Task: estimate the HSE06 on r²SCAN geometries result for an O atom (bonded to 2 In, 1 Ga and 1 Zn; 3.11 Å from the defect) at an O vacancy holding two H (charge 0; as two H on metals; the missing O was bonded to 3 In and 1 Ga; nearest metals Ga at 1.8 Å, In at 2.3 Å, In at 2.4 Å, In at 2.5 Å and In at 3.6 Å) in amorphous In-Ga-Zn oxide (In:Ga:Zn = 10:1:1) (remark: such values missed their lab check; a learned potential made the glass; includes a lasting rearrangement of the glass).
Answer: quadrupole coupling C_Q of ¹⁷O -2.92 MHz

Task: estimate the HISS result for a single oxygen vacancy with an added NH unit near the amorphous SiO2/amorphous InGaZnO4 heterointerface (6.4 Å deep in a-InGaZnO4, measured from interface 1) (remark: one site in one model; a nearby site is lower; a lower state of another sort isn't counted; a lower structure may be missing; the passivant doesn't stay bonded at the defect; includes a wider rearrangement of the stack; an unsure charge correction; not checked against measurements).
Answer: binding energy (positive if bound) relative to a free NH radical (Fermi level at the VBM of amorphous InGaZnO4) 11.21 eV and binding energy (positive if bound) relative to a free NH radical (Fermi level at mid-gap of amorphous InGaZnO4) 4.10 eV

Q: What does harmonic transition-state theory on rev-vdW-DF2 give for Al(C2H5)3* → Al(C2H5)2* + C2H5* on F-precovered, Al-terminated RuAl(100) (11.2 F/nm²) (surface cell area 1.07 nm²) (remark: this method missed its lab check on clean surfaces' barriers; the layer rearranges into a higher form than its reference, and a lower one may exist; it may split as it lands; may be too fast, as any rise to the separated fragments isn't counted)?
A: The log10 of the forward rate constant in s⁻¹ (200 °C) is 12.1, the log10 of the forward rate constant in s⁻¹ (300 °C) is 12.2 and the log10 of the forward rate constant in s⁻¹ (400 °C) is 12.3.

Task: estimate the PBEsol on r²SCAN geometries result for Ni impurity in tetragonal Ta4N5 (I4/m, #87) (chemical-potential range limited by precipitation of the pure elements or by vacancies forming spontaneously, without other compounds as competing phases) (remark: not checked against measurements).
Answer: equilibrium activation energy of diffusion as an interstitial, from its most stable site (Ta-rich) 6.43 eV and equilibrium activation energy of diffusion as an interstitial, from its most stable site (N-rich) 6.50 eV

Task: estimate the HSE06 result for the H interstitial near the interfaces of a ZrO2/SiO2/Si(001) gate stack (1.0 Å from the second SiO2/ZrO2 interface, numbered 3, into amorphous ZrO2, charge +1 bonded to 1 O, charge -1 bonded to 2 Zr) (remark: one site in one model).
Answer: net spin moment (charge state +1) 0.00 μB, length of the H atom's shortest bond, to O (charge state +1) 0.996 Å and intrinsic atomic orbital (IAO) charge of the H atom (charge state +1) 0.36 e

Task: estimate the r²SCAN+rVV10 result for the etch step (*P)2(*PH)InBr → the surface without it + InBr(g) (InBr leaving; once the site has reacted with 1 HBr) on unpassivated InP(110) surface (1.47 nm² surface cell).
Answer: zero-point correction to the reaction energy (to the separated products) -0.05 eV

Q: What does HSE06 give for the lanthanum-hydrogen pair (La_{Hf}–H_{i}) in baddeleyite-type HfO2 (minimum-energy configuration at every charge state) (remark: it may have changed its form; not checked against measurements)?
A: The transition level above the valence band top at -2% biaxial strain in the (001) plane (0/-2) is 4.125 eV.

Q: What does r²SCAN molecular dynamics give for the recoil ejection of H from the surface of Si(110):H (1 H on each outermost Si) (outermost H held by 1 H-Si bond to the surface, knocked at 25° to the outward normal with a random open azimuth, 3.763 eV recoil, single trajectory, 1.25 nm² slab cell, 0 K)?
A: The force pulling the H back (at 2.47 fs) is 2.68 eV/Å, the force pulling the H back (at 5.16 fs) is 2.31 eV/Å, the force pulling the H back (at 10.52 fs) is 0.71 eV/Å, the force pulling the H back (at 21.75 fs) is 0.16 eV/Å and the force pulling the H back (at 46.34 fs) is 0.03 eV/Å.

Task: estimate the r²SCAN+rVV10 result for an N atom (in C9H17HfN2; bonded to 2 C and Hf; N-C 1.45 to 1.46 Å, N-Hf 2.04 Å) of reacted HfCp(NMe2)3 (split into C9H17HfN2 (on O) and C2H6N (on Sn)) on clean rutile SnO2(110) surface (0.78 nm⁻² coverage) (remark: other products may be lower).
Answer: height above the adsorbate-free surface's top heavy atom 3.3 Å

Task: estimate the ωB97M-V//r²SCAN+rVV10 result for the reaction SiH4(g) + H* → SiH3* + H2(g) (exchange with a surface group; the molecule's Si atom gives one of its own H atoms to the leaving group, and takes the surface's) at a surface C atom at a step's edge on H-covered 4H-SiC(0001) with bilayer steps (2.62 nm² cell) (remark: not checked against measurements; a higher saddle may lie on the way; the saddle covers only a later part of the step; the saddle covers only part of the step).
Answer: reverse barrier (from the adsorbed products) 2.96 eV

Q: What does HSE06 on r²SCAN geometries give for an O atom (bonded to 1 In and 2 Ga; 3.67 Å from the defect) at an O vacancy (charge +2; the missing O was bonded to 1 In and 2 Ga; nearest metals Ga at 2.2 Å, In at 2.2 Å, Ga at 2.8 Å, Zn at 3.0 Å and In at 3.1 Å) in amorphous indium gallium zinc oxide with an atomic ratio of In:Ga:Zn = 2:3:1 (remark: such values missed their lab check; a learned potential made the glass)?
A: The quadrupole coupling C_Q of ¹⁷O is 5.63 MHz.

Q: What does r²SCAN give for Bi at the Σ5 symmetric tilt grain boundary with [001] tilt axis and (310) GB plane in bcc Mo (Γ = 1/0.78 atoms/nm²) (remark: not checked against measurements)?
A: The free-surface segregation energy from a substitutional site in bulk Mo (negative if bound) (solute left where the cleavage finds it) is -4.73 eV.